{"formula": "Ru₄CrV₃", "sg": "Pmmm, orthorhombic", "xc": "r²SCAN", "bulk resistivity times mean free path along the axis where the product is largest [×10⁻¹⁶ Ω m²]": 11.0, "spin polarisation of the current [%]": 9}